A neutral O vacancy defect (Vac_O) (site 6 of 6) in γ-WO₃ (32-atom supercell, W-rich conditions) was studied in GGA-PBE (remark: doubtful), where its defect formation energy equals 1.37 eV.